First-principles data

[DFT-r2SCAN] CuAg8 (space group No. 71): electrons per atom (filled shells, Cu 3d) = 9.8, band centre from the Fermi level (filled shells, Cu 3d) = -2.36 eV, electrons per atom (filled shells, Ag 4d) = 9.9, band centre from the Fermi level (filled shells, Ag 4d) = -4.82 eV
[DFT-r2SCAN] W5Mo7 (space group No. 10): mean Bader basin volume (W) = 16.5 Å³, mean Bader basin volume (Mo) = 15.2 Å³
[DFT-r2SCAN] UNpMnFe (space group F-43m): electrons per atom (filled shells, Np 5f) = 4.2, band centre from the Fermi level (filled shells, Np 5f) = -1.22 eV, electrons per atom (filled shells, Mn 3d) = 5.6, band centre from the Fermi level (filled shells, Mn 3d) = -2.70 eV, electrons per atom (filled shells, Fe 3d) = 6.6, band centre from the Fermi level (filled shells, Fe 3d) = -2.74 eV
[r2SCAN shifted to the HSE06 gap] Ba7Cl2F12 (space group No. 174): refractive index at long wavelengths = 1.61, electronic permittivity = 2.58, refractive index at 589 nm = 1.62, birefringence at long wavelengths = 0.002, birefringence at 589 nm = 0.002, Abbe number = 72
[r2SCAN+rVV10] 6H-PbI2 (space group P3m1): mean Bader charge (Pb) = 1.00 e, mean Bader charge (I) = -0.50 e
[r2SCAN shifted to the HSE06 gap] AgAlSnS4 (space group No. 74): refractive index at long wavelengths = 2.64, electronic permittivity = 6.98, refractive index at 589 nm = 2.82, birefringence at long wavelengths = 0.039, birefringence at 589 nm = 0.130, onset of direct absorption at 1 per μm = 1.50 eV
[r2SCAN shifted to the HSE06 gap] InCr3Te3 (space group P63/m): calculated onset above band gap = 0.20 eV, onset of direct absorption at 10 per μm = 1.38 eV, direct absorption at 589 nm = 22 per μm, efficiency of an ideal solar cell 0.5 μm thick by direct absorption = 24.8 %
[DFT-r2SCAN] Sc3ZnO (space group No. 12): mean Bader basin volume (Sc) = 15.1 Å³, mean Bader basin volume (Zn) = 31.0 Å³, mean Bader basin volume (O) = 12.6 Å³
[DFT-r2SCAN] SrThN2 (space group No. 194): energy above hull = 21 meV/atom, cohesive energy = 5.84 eV/atom, density = 7.90 g/cm³, formation energy with spin-orbit coupling = -1.516 eV/atom
[DFT-r2SCAN] Sr3Mg3Ga8 (space group No. 71): states at the Fermi level per eV per atom of its element (Sr 4d) = 0.29, states at the Fermi level per eV per atom of its element (Ga 4s) = 0.041, states at the Fermi level per eV per atom of its element (Ga 4p) = 0.27
[r2SCAN+rVV10] LiTl2InCl6 (space group No. 225): shear modulus = 17.0 GPa, Young's modulus = 43.3 GPa, Poisson ratio = 0.27, density = 4.96 g/cm³, hydrostatic bulk modulus = 31.8 GPa, universal anisotropy index = 0.00
[DFT-HSE06] Tl4Pm3YS8 (space group R-3m) (remark: 4f levels left out): calculated band gap = 2.13 eV